| crystal | symmetry | functional | computed E_gap [eV] |
|---|---|---|---|
| Cu2AsTe | P-6m2, #187 | HSE | 0.00 |